gas-phase dissociative ionization e⁻ + SiMeF3 → SiF3 + CH3⁺ + 2 e⁻ by B2GP-PLYP-D3(BJ)//ωB97X-D3(BJ) (remark: not checked against measurements) → thermodynamic threshold (T = 0 K) 14.05 eV
gas-phase dissociative ionization e⁻ + PCl2(OtBu) → PCl(OtBu)⁺ + Cl + 2 e⁻ by r2SCAN-D4//ωB97X-D3(BJ) (remark: not checked against measurements) → thermodynamic threshold (T = 0 K) 10.57 eV